Calculated properties

Q: What does PBEsol on HSE06 geometries give for the point defect Ta_i in monoclinic hafnium oxide (space group P21/c) (charge 0, spin 1/2, about C1 symmetry, nucleus: Hf with 7 O at 2.03 to 2.26 Å, 5.19 Å from the atom with the most spin) (remark: hardly checked against measurements for such a metal; the orbital term is left out, and may be large; the isotropic part lacks core polarization)?
A: The isotropic ¹⁷⁷Hf hyperfine coupling a is 13.0 MHz and the axial ¹⁷⁷Hf hyperfine coupling b (A∥ = a + 2b) is 0.50 MHz.

Task: estimate the r2SCAN on HSE06 geometries result for the point defect V_Hf in zircon-type hafnium silicate (charge -3, spin 1/2, about Cs symmetry, nucleus: Hf with 8 O at 2.08 to 2.30 Å, 4.23 Å from the atom with the most spin) (remark: this charge is never the stable one; the isotropic part lacks core polarization).
Answer: isotropic ¹⁷⁷Hf hyperfine coupling a -1.35 MHz and axial ¹⁷⁷Hf hyperfine coupling b (A∥ = a + 2b) 0.15 MHz

Q: What does PBEsol on HSE06 geometries give for C on O's site next to interstitial H in HfZrO4 (space group Pc) (polar orthorhombic phase, Hf and Zr in alternate (001) planes, charge 0, spin 1/2, on the O site with 2 Hf and 1 Zr at a mean 2.11 Å, about C1 symmetry, nucleus: Hf with 6 O at 2.05 to 2.23 Å, 1 C at 2.29 Å and 1 H at 2.48 Å, 2.29 Å from the atom with the most spin) (remark: this charge is never the stable one; the isotropic part lacks core polarization)?
A: The isotropic ¹⁷⁷Hf hyperfine coupling a is 88.5 MHz and the axial ¹⁷⁷Hf hyperfine coupling b (A∥ = a + 2b) is 13.0 MHz.